## SnSiGe2 (space group Amm2, #38), point defect H_i (q = 0), 32-atom simulation cell, with respect to the elemental phases
LDA results
remark: doubtful: it includes the strain energy of another functional's geometry
formation energy: 1.0 eV

## ScAl2 (space group Cmmm, #65), point defect Al_i (q = 0), supercell size: 72 atoms, chemical potential limit: Al-rich
LDA results
remark: doubtful: it includes the strain energy of another functional's geometry
formation energy: 2.1 eV

## Mg3WPt12 (space group P4/mmm, #123), point defect V_Pt (q = 0) (site 2 of 5), 32-atom simulation cell, with respect to the elemental phases
PBEsol results
formation energy: 1.9 eV

## In2Al2BAs5 (space group R3m), neutral In vacancy (site 2 of 2), 40-atom cell, from the pure elements
TM results
remark: doubtful: it includes the strain energy of another functional's geometry
formation energy: 2.1 eV

## SrPdTe (space group P-6m2, #187), point defect V_Te (q = 0) (site 2 of 2), 36-atom simulation cell, with respect to the elemental phases
BEEF-vdW results
remark: doubtful: it includes the strain energy of another functional's geometry
formation energy: 2.6 eV

## TaW2MoSe8 (space group P-6m2), neutral W vacancy, 36-atom cell, from the pure elements
rVV10 results
formation energy: 4.2 eV

## Hf2NiSi2 (space group C2/m, #12), point defect V_Hf (q = 0) (8-fold site), 30-atom simulation cell, with respect to the elemental phases
r²SCAN+rVV10 results
remark: doubtful: it includes the strain energy of another functional's geometry
formation energy: 4.1 eV

## Fe2CoPt2Ni3 (space group P4mm, #99), point defect V_Fe (q = 0) (next to 8 Ni and 4 Pt), 32-atom simulation cell, with respect to the elemental phases
PET-OMat-S (machine-learned potential) results
formation energy: 1.6 eV

## IrCo4Al5 (space group Cmmm), neutral Al vacancy (next to 6 Al and 8 Co), 40-atom cell, from the pure elements
r2SCAN results
remark: doubtful: it includes the strain energy of another functional's geometry
formation energy: 3.4 eV

## TaSnS3Se (space group P3m1, #156), point defect V_Se (q = 0), 24-atom simulation cell, with respect to the elemental phases
LDA results
remark: doubtful: it includes the strain energy of another functional's geometry
formation energy: 2.4 eV

## Sc3InN4 (space group Cmmm, #65), point defect In_Sc (q = 0) (site 3 of 3), 32-atom simulation cell, with respect to the elemental phases
OFR2 results
remark: doubtful: it includes the strain energy of another functional's geometry
formation energy: 4.4 eV

## In6AsSb5 (space group Amm2, #38), point defect In_Sb (q = 0) (next to 6 In and 2 Sb), 24-atom simulation cell, with respect to the elemental phases
HSE06 results
remark: doubtful: it includes the strain energy of another functional's geometry
formation energy: 0.2 eV

## Sc6ZnSe5 (space group C2/m, #12), point defect V_Se (q = 0) (site 1 of 3), 36-atom simulation cell, with respect to the elemental phases
r²SCAN+SOC results
remark: doubtful: it includes the strain energy of another functional's geometry
formation energy: 4.5 eV

## TaWSe4 (space group P-6m2), neutral Se interstitial, 24-atom cell, from the pure elements
PET-MAD-S 1.6 (machine-learned potential) results
remark: doubtful: it includes the strain energy of another functional's geometry
formation energy: 2.6 eV

## titanium(II) telluride (space group I41md, #109), point defect V_Ti (q = 0), supercell size: 36 atoms, chemical potential limit: Te-rich
PET-OMAD-S+D3(BJ) (machine-learned potential) results
formation energy: -0.2 eV

## VPt2Pd6 (space group Fmmm, #69), neutral vanadium-on-palladium antisite defect (next to 8 Pd, 3 Pt and 1 V), 27-atom simulation cell, with respect to the elemental phases
PBEsol results
formation energy: -0.9 eV

## Ti2Ni2Cu2InAl (space group P-4m2), neutral Ti vacancy (8-fold site), 32-atom cell, from the pure elements
SG4 results
remark: doubtful: it includes the strain energy of another functional's geometry
formation energy: 2.0 eV

## CuMn2InSe4 (space group I-42m, #121), point defect O_i (q = 0), 32-atom simulation cell, with respect to the elemental phases
optPBE-vdW results
remark: doubtful: it includes the strain energy of another functional's geometry
formation energy: -0.3 eV

## Al5P2Sb3 (space group Imm2, #44), point defect P_Sb (q = 0) (site 1 of 2), 30-atom simulation cell, with respect to the elemental phases
SevenNet-0 (machine-learned potential) results
formation energy: -0.8 eV

## ZnHfN2 (space group I-42d), neutral N vacancy, 32-atom cell, from the pure elements
PET-OMat-S (machine-learned potential) results
formation energy: 3.0 eV

## YAlSi2 (space group P-3m1, #164), point defect V_Y (q = 0), 32-atom simulation cell, with respect to the elemental phases
PET-MAD-S 1.6 (machine-learned potential) results
formation energy: 3.1 eV

## Zr3Te2 (space group I4/mmm, #139), point defect V_Te (q = 0), supercell size: 25 atoms, chemical potential limit: Zr-rich
HSE06+D3(BJ) results
remark: doubtful: it includes the strain energy of another functional's geometry
formation energy: 2.2 eV

## Cd4STe3 (space group R3m, #160), point defect V_Te (q = 0) (site 1 of 3), 32-atom simulation cell, with respect to the elemental phases
r²SCAN-L results
remark: doubtful: it includes the strain energy of another functional's geometry
formation energy: 2.6 eV

## Ga6NP5 (space group C222, #21), point defect V_Ga (q = 0) (next to 1 N), 24-atom simulation cell, with respect to the elemental phases
r²SCAN+D4 results
formation energy: 4.4 eV

## SnSi5C2Ge4 (space group P1), neutral Sn-on-Si antisite (site 5 of 5), 24-atom cell, from the pure elements
PET-OMat-S (machine-learned potential) results
formation energy: 0.8 eV

## Ti3Mo13 (space group Amm2), neutral Mo-on-Ti antisite (next to 11 Mo and 3 Ti), 32-atom cell, Ti-rich
MS1 results
remark: doubtful: it includes the strain energy of another functional's geometry
formation energy: 0.3 eV

## MgTiO3 (space group P-1), neutral Ti vacancy, 30-atom cell, from the pure elements
PBEsol results
formation energy: 15.5 eV

## ZnInF5 (space group C2/c), neutral He interstitial, 28-atom cell, from the pure elements
HSE06 results
remark: doubtful: it includes the strain energy of another functional's geometry
formation energy: 0.4 eV

## In3Ga5Se4S4 (space group P1, #1), point defect V_Se (q = 0) (site 1 of 4), 32-atom simulation cell, with respect to the elemental phases
optB88-vdW results
remark: doubtful: it includes the strain energy of another functional's geometry
formation energy: 1.7 eV

## MgY2GeO6 (space group R-3, #148), point defect V_Mg (q = 0), 40-atom simulation cell, with respect to the elemental phases
r²SCAN+rVV10 results
formation energy: 9.6 eV

## Rb2As3 (space group Fmmm, #69), point defect Cu_i (q = 0), supercell size: 30 atoms, chemical potential limit: Rb-rich
HSE06 results
remark: doubtful: it includes the strain energy of another functional's geometry
formation energy: 1.4 eV

## SrIrZnO5 (space group C2/c), neutral Ir-on-Zn antisite, 32-atom cell, from the pure elements
MACE-MPA-0 (machine-learned potential) results
formation energy: 2.1 eV